Computed values

Q: What does rev-vdW-DF2//r2SCAN+rVV10 give for the ligand transfer F* + AlCl3 → Cl* + AlFCl2, which hands Cl to a top Si atom (originally bonded to 3 O and 1 F) on amorphous SiO2 with 4.1 F/nm² (1.45 nm² cell) (remark: not checked against measurements; one patch of a glass that a learned potential made; the surface is metastable, as it has a lower form)?
A: The initial-state adsorption energy E_ads (negative values indicate binding) is -0.71 eV, the ΔE (separated reactants → separated products) is 0.28 eV, the reaction energy to the adsorbed products, referenced to the separated reactants, excluding desorption is -0.51 eV and the desorption energy of the gaseous reaction product is 0.79 eV.

Task: estimate the RPBE//r2SCAN+rVV10 result for the reaction H(g) + Cl* → HCl(g) (abstraction by a radical) at a surface Si atom on otherwise H-covered 3C-SiC(001)-2×1 (a neighbouring Si bears H, 1.52 nm² cell) (remark: not checked against measurements).
Answer: binding energy before reaction (negative if bound) 0.04 eV, energy of the separated products relative to the separated reactants -0.52 eV, reaction energy to the adsorbed product state, referenced to the separated reactants, before desorption -0.48 eV and energy cost of desorbing the gaseous product from the surface -0.04 eV

Task: estimate the r2SCAN+rVV10 result for the etch step (*Ge)2(*GeH)GeH + HCl(g) → (*Ge)2GeHCl + *GeH2 (HCl breaking the Ge-Ge dimer bond) on Ge(100)(2×1) with two H atoms per dimer (one on each Ge) (1.28 nm² cell) (remark: not checked against measurements).
Answer: binding energy of the reactant to the surface (negative if bound) -0.20 eV

Task: estimate the rev-vdW-DF2//r2SCAN+rVV10 result for the reaction Zr(NMe2)4 → Zr(NMe2)3* + NMe2* (dissociative adsorption) on bare monoclinic HfO2(-111) (1.31 nm² cell) (remark: not checked against measurements).
Answer: binding energy before reaction (negative if bound) -3.16 eV and reaction energy relative to the separated reactants, product at the best site found -3.50 eV

Task: estimate the HSE06-D3(BJ)//r2SCAN+rVV10 result for the etch step H2O2(g) → H2O (near the surface, with no covalent bond to it) + O (on the site's own Si and its neighbour H), with the surface's Si-H parted (the first reaction of H2O2 near the Si-Si back bond of (*Si)(*SiH)2SiH) on Si(110), with one H on each top Si atom (1.25 nm² cell) (remark: not checked against measurements).
Answer: binding energy of the reactant to the surface (negative if bound) -0.18 eV and reaction energy from separated reactants to product -4.43 eV

Q: What does rev-vdW-DF2//r2SCAN+rVV10 give for the etch step (*Ge)GeF3 + HF(g) → *GeH + GeF4(g) (HF breaking the last Ge-Ge back bond; once the site has reacted with 2 F2) on Si0.5Ge0.5(100) (2×1) reconstruction with one F on each atom of the dimers (1.22 nm² cell) (remark: not checked against measurements; one random arrangement of the alloy)?
A: The initial-state adsorption energy E_ads (negative values indicate binding) is -0.39 eV, the ΔE (separated reactants → separated products) is 0.44 eV, the reaction energy to the adsorbed products, referenced to the separated reactants, excluding desorption is 0.09 eV and the desorption energy of the gaseous reaction product is 0.35 eV.

Q: What does rev-vdW-DF2//r2SCAN+rVV10 give for the reaction O-H* + Ta(NMe2)5 → O-Ta(NMe2)4* + HNMe2 (first ligand exchange) on hydroxylated monoclinic ZrO2(-111), with 4.5 bridging OH per nm² (1.33 nm² cell) (remark: not checked against measurements; includes a rearrangement of the surface)?
A: The initial-state adsorption energy ΔE_ads (negative if energetically favourable) is -1.22 eV.

Task: estimate the HSE06-D3(BJ)//r2SCAN+rVV10 result for the reaction PH3(g) + CH3* → PH2* + CH4(g) (exchange with a surface group; the molecule's H atom bonds to the surface group's C atom, and the rest of the molecule stays on the surface) at a surface Al atom on otherwise clean AlSb(110) (a neighbouring Sb bears H, 1.61 nm² cell) (remark: not checked against measurements).
Answer: binding energy before reaction (negative if bound) -1.25 eV, energy of the separated products relative to the separated reactants -0.45 eV, reaction energy to the adsorbed product state, referenced to the separated reactants, before desorption -0.75 eV and energy cost of desorbing the gaseous product from the surface 0.30 eV

Q: What does r2SCAN+rVV10 give for the reaction As(CH3)3(g) → As(CH3)2* + CH3* (dissociative adsorption) at the two atoms of one dimer (bare As and bare As) on β phase of the clean GaAs(001)-c(4×4) surface (the dimer is the middle one of its block, 1.28 nm² cell) (remark: not checked against measurements)?
A: The binding energy before reaction (negative if bound) is -0.56 eV and the reaction energy relative to the separated reactants, product at the best site found is -0.65 eV.

Task: estimate the ωB97M-V//r2SCAN+rVV10 result for the ligand transfer F* + SiHCl(CH3)2 → Cl* + SiHF(CH3)2, which hands Cl to a top Si atom (originally bonded to 3 N and 1 F) on (0001) surface of β-Si3N4 covered with 6.0 F/nm² and 6.0 NH/nm² (1.50 nm² cell) (remark: not checked against measurements).
Answer: initial-state adsorption energy E_ads (negative values indicate binding) -0.57 eV, ΔE (separated reactants → separated products) 0.22 eV, reaction energy to the adsorbed products, referenced to the separated reactants, excluding desorption -0.28 eV and desorption energy of the gaseous reaction product 0.51 eV

Q: What does RPBE//r2SCAN+rVV10 give for the reaction SiH2Cl2(g) + NH2* → NH(SiH2Cl)* + HCl(g) (exchange with a surface group; the two bonds swap partners) at a surface In atom on otherwise H-terminated InN(0001) (H on three top atoms in four, a neighbouring In bears H, 1.30 nm² cell) (remark: not checked against measurements; the surface rearranged as it relaxed)?
A: The binding energy before reaction (negative if bound) is 0.17 eV, the energy of the separated products relative to the separated reactants is 0.53 eV, the reaction energy to the adsorbed product state, referenced to the separated reactants, before desorption is 0.60 eV and the energy cost of desorbing the gaseous product from the surface is -0.07 eV.

Task: estimate the RPBE//r2SCAN+rVV10 result for the ligand transfer Cl* + Al(CH3)3 → CH3* + AlCl(CH3)2, which hands CH3 to a top Cu atom (originally bonded to 3 Cl) on CuCl(110) (1.60 nm² cell) (remark: not checked against measurements; the whole slab distorted, so it may not be the real surface).
Answer: initial-state adsorption energy E_ads (negative values indicate binding) 0.28 eV and overall reaction energy for the lowest-energy surface structure found, separated reactants to separated products -0.09 eV

Task: estimate the rev-vdW-DF2//r2SCAN+rVV10 result for the reaction O2 → O* + O* (dissociative adsorption) on bare Ir(111) facet (1.02 nm² cell) (remark: not checked against measurements).
Answer: binding energy before reaction (negative if bound) -1.43 eV and reaction energy relative to the separated reactants, product at the best site found -3.62 eV

Q: What does HSE06-D3(BJ)//r2SCAN+rVV10 give for the ligand transfer F* + B(CH3)3 → CH3* + BF(CH3)2, which hands CH3 to a top Li atom (originally bonded to 5 F) on LiF(100) (1.18 nm² cell) (remark: not checked against measurements)?
A: The initial-state adsorption energy E_ads (negative values indicate binding) is -0.56 eV.

Q: What does HSE06-D3(BJ)//r2SCAN+rVV10 give for the etch step *PH + HCl(g) → Cl (on 2 In) + *PH-H (HCl splitting its H-Cl bond) on InP(100)-(2×2) terminated by P dimers each carrying one H (1.39 nm² cell) (remark: not checked against measurements)?
A: The initial-state adsorption energy E_ads (negative values indicate binding) is -0.44 eV and the reaction energy from the separated reactants to the product is -0.95 eV.

Task: estimate the RPBE//r2SCAN+rVV10 result for the reaction SiH2Cl2(g) → SiH2Cl* + Cl* (dissociative adsorption; SiH2Cl goes to the N atom and Cl to the Al atom) at two bonded surface atoms (bare Al and bare N) on clean AlN(10-10) surface (1.23 nm² cell) (remark: not checked against measurements).
Answer: initial-state adsorption energy ΔE_ads (negative if energetically favourable) -2.67 eV

Task: estimate the r2SCAN+rVV10 result for the reaction HfCl4 → HfCl3* + Cl* (dissociative adsorption) on bare monoclinic WO3(001) (1.08 nm² cell) (remark: not checked against measurements).
Answer: binding energy before reaction (negative if bound) -1.56 eV and reaction energy relative to the separated reactants -1.23 eV

Q: What does r2SCAN+rVV10 give for the ligand transfer F* + SiCl2(CH3)2 → Cl* + SiFCl(CH3)2, which hands Cl to a top In atom (originally bonded to 3 O and 3 F) on F-covered bixbyite In2O3(111) with 3.4 F atoms per nm² (1.78 nm² cell) (remark: not checked against measurements; the reagent may bind far more strongly at the surface's O)?
A: The initial-state adsorption energy E_ads (negative values indicate binding) is -0.49 eV.

Task: estimate the RPBE//r2SCAN+rVV10 result for the ligand transfer F* + B(NMe2)3 → NMe2* + BF(NMe2)2, which hands NMe2 to a top Zn atom (originally bonded to 4 F and 1 O) on fluorinated wurtzite ZnO(10-10), with 11.9 F per nm² (1.34 nm² cell) (remark: not checked against measurements; its electronic state is in doubt; the surface is metastable, as it has a lower form).
Answer: initial-state adsorption energy E_ads (negative values indicate binding) 0.25 eV

Q: What does rev-vdW-DF2//r2SCAN+rVV10 give for the etch step *In + *AsH2 + HF(g) → *In-F + AsH3(g) (HF turning AsH2 into AsH3; once the site has reacted with 2 HF) on bare InAs(110) (1.57 nm² cell) (remark: not checked against measurements)?
A: The binding energy of the reactant to the surface (negative if bound) is -0.59 eV, the ΔE_rxn with reactants and products at infinite separation is 0.45 eV, the ΔE_rxn (separated reactants → separated products, best site found) is 0.33 eV, the E(adsorbed products) − E(separated reactants) is -0.33 eV and the energy required to desorb the volatile reaction product is 0.78 eV.

Task: estimate the rev-vdW-DF2//r2SCAN+rVV10 result for the ligand transfer F* + SiCl3(CH3) → Cl* + SiFCl2(CH3), which hands Cl to a top Al atom (originally bonded to 4 F and 2 O) on amorphous AlOF (1.39 nm² cell) (remark: not checked against measurements; one site of one small amorphous model; the starting site has a lower form).
Answer: initial-state adsorption energy E_ads (negative values indicate binding) -0.56 eV, ΔE (separated reactants → separated products) -0.14 eV, reaction energy to the adsorbed products, referenced to the separated reactants, excluding desorption -0.82 eV and desorption energy of the gaseous reaction product 0.68 eV

Task: estimate the ωB97M-V//r2SCAN+rVV10 result for the ligand transfer F* + TiCl4 → Cl* + TiFCl3, which hands Cl to a top Al atom (originally bonded to 2 O and 2 F; already with 2 Cl in place of as many F) on fluorinated alpha-Al2O3(0001), 10.2 F/nm² (1.37 nm² cell) (remark: not checked against measurements; the starting surface has a lower form).
Answer: initial-state adsorption energy E_ads (negative values indicate binding) -0.83 eV

Task: estimate the RPBE//r2SCAN+rVV10 result for the reaction O-SiMe2(NMe2)* + H2O → O-SiMe2(OH)* + HNMe2 (co-reactant's ligand exchange; following O-H* + SiMe2(NMe2)2 → O-SiMe2(NMe2)* + HNMe2; the grafted Si is bonded to one O of the surface) on a-InGaZnO4 (6.9 OH/nm²) (1.16 nm² cell) (remark: not checked against measurements; one patch of a glass that a learned potential made).
Answer: initial-state adsorption energy ΔE_ads (negative if energetically favourable) -0.23 eV, reaction energy with reactants and products at infinite separation -0.67 eV and overall reaction energy at the most favourable site found (isolated reactants → isolated products) -0.71 eV

Task: estimate the r2SCAN+rVV10 result for the etch step CF4(g) → CF3 (on 1 C) + F (on 1 C) (CF4 breaking its C-F bond) on bare diamond(100), with symmetric dimers (2×1) (1.01 nm² cell) (remark: not checked against measurements; r2SCAN+rVV10's magnetism here may be an artefact).
Answer: binding energy of the reactant to the surface (negative if bound) -0.25 eV and reaction energy from separated reactants to product -2.29 eV